HSE06 gives carbon incorporated on the nitrogen site in glassy Si36.36O45.45N18.18 (remark: this method missed its lab check in oxides; a learned potential made the glass; HSE06 spreads holes too much in silica; only 3 of 6 sites gave a value) a standard deviation over sites of the vertical charge transition level above the VBM, charge +2 to +1 of 0.67 eV.